Calculated properties

When a vanadium-on-hafnium substitution in monoclinic HfO₂ (net spin moment: 0 μB for charge +1, 1 μB for charge 0) is calculated with DD-r²SCAN (remark: the host also self-traps holes; such values missed their lab check), the spectral width of the emission at T = 0 K (h⁺ capture, initial q = 0) is 0.45 eV.